## RbNa2NbO4 (space group I-42m)
r²SCAN shifted to the HSE06 gap results
long-wavelength index of refraction: 1.71
clamped-ion dielectric permittivity ε(∞): 2.92
index of refraction at 589 nm: 1.73
birefringence in the long-wavelength limit: 0.006
Δn at 589 nm: 0.006
Abbe's number: 40

## Ba₂MgTe₃O₁₂ (space group R3̄m)
r²SCAN shifted to the HSE06 gap results
long-wavelength index of refraction: 1.85
clamped-ion dielectric permittivity ε(∞): 3.42
index of refraction at 589 nm: 1.88
birefringence in the long-wavelength limit: 0.058
Δn at 589 nm: 0.062
Abbe's number: 35

## MnSn₂S₃ (space group Pnma)
r²SCAN+rVV10 shifted to the HSE06 gap results
long-wavelength index of refraction: 3.20
clamped-ion dielectric permittivity ε(∞): 10.3
index of refraction at 589 nm: 3.83
birefringence in the long-wavelength limit: 0.196
Δn at 589 nm: 0.684
absorption threshold for vertical transitions at α = 1 μm⁻¹: 1.42 eV

## NaUBrCl₄ (space group C2/m)
r²SCAN+U shifted to the HSE06 gap results
long-wavelength index of refraction: 1.64
clamped-ion dielectric permittivity ε(∞): 2.70
index of refraction at 589 nm: 1.68
birefringence in the long-wavelength limit: 0.058
Δn at 589 nm: 0.069
Abbe's number: 28

## Rb2YNpO6 (space group Fm-3m)
r²SCAN shifted to the HSE06 gap results
long-wavelength index of refraction: 2.04
clamped-ion dielectric permittivity ε(∞): 4.16
index of refraction at 589 nm: 2.12
Abbe's number: 17
absorption threshold for vertical transitions at α = 1 μm⁻¹: 3.87 eV
calculated absorption threshold measured from the band-gap energy: 0.82 eV

## CsYCuBr₅ (space group C2/c)
r²SCAN+rVV10 shifted to the HSE06 gap results
long-wavelength index of refraction: 1.83
clamped-ion dielectric permittivity ε(∞): 3.34
index of refraction at 589 nm: 1.88
birefringence in the long-wavelength limit: 0.045
Δn at 589 nm: 0.057
Abbe's number: 22

## Rb₂MgPu₂S₆ (space group C2/m)
r²SCAN+rVV10 shifted to the HSE06 gap results
long-wavelength index of refraction: 2.27
clamped-ion dielectric permittivity ε(∞): 5.17
index of refraction at 589 nm: 2.77
birefringence in the long-wavelength limit: 0.384
Δn at 589 nm: 1.291
absorption threshold for vertical transitions at α = 1 μm⁻¹: 1.98 eV

## C28H28N2Ni2O14 (space group P-1)
r²SCAN+rVV10 shifted to the HSE06 gap results
long-wavelength index of refraction: 1.76
clamped-ion dielectric permittivity ε(∞): 3.11
index of refraction at 589 nm: 1.81
birefringence in the long-wavelength limit: 0.388
Δn at 589 nm: 0.443
Abbe's number: 21

## Li3Ca2RuO6 (space group C2/m)
r²SCAN shifted to the HSE06 gap results
long-wavelength index of refraction: 2.05
clamped-ion dielectric permittivity ε(∞): 4.19
index of refraction at 589 nm: 2.14
birefringence in the long-wavelength limit: 0.055
Δn at 589 nm: 0.057
Abbe's number: 14

## BiIn₃Te₆ (space group P2₁/m)
r²SCAN+rVV10 shifted to the HSE06 gap results
long-wavelength index of refraction: 4.39
clamped-ion dielectric permittivity ε(∞): 19.3
index of refraction at 589 nm: 4.26
birefringence in the long-wavelength limit: 0.860
Δn at 589 nm: 0.622
absorption threshold for vertical transitions at α = 1 μm⁻¹: 0.67 eV

## C20H24N2 (space group P-1)
r²SCAN+rVV10 shifted to the HSE06 gap results
long-wavelength index of refraction: 1.74
clamped-ion dielectric permittivity ε(∞): 3.03
index of refraction at 589 nm: 1.78
birefringence in the long-wavelength limit: 0.304
Δn at 589 nm: 0.349
Abbe's number: 23

## TlYHgS₃ (space group Cmcm)
r²SCAN+rVV10 shifted to the HSE06 gap results
long-wavelength index of refraction: 2.64
clamped-ion dielectric permittivity ε(∞): 6.99
index of refraction at 589 nm: 2.90
birefringence in the long-wavelength limit: 0.272
Δn at 589 nm: 0.309
absorption threshold for vertical transitions at α = 1 μm⁻¹: 2.61 eV